TiN(111), with a full layer of O in the places of the next N, and H on one O in three, methoxo(methyl)bis(methylcyclopentadienyl)hafnium adsorbed, 1.62 nm² cell by RPBE//r2SCAN+rVV10 (remark: not checked against measurements) => adsorption energy of the intact molecule, negative when bound 0.30 eV
amorphous HfO₂ with 6.7×10¹⁴ OH/cm², (cyclopentadienyl)trimethoxohafnium adsorbed on a full inhibitor layer of aniline (bound by aniline + OH* → C6H6N* + H2O; 4.2 per nm²), supercell area of 1.19 nm² by ωB97M-V//r2SCAN+rVV10 (remark: not checked against measurements; one patch of a glass that a learned potential made) => adsorption energy of the intact molecule, negative when bound -0.82 eV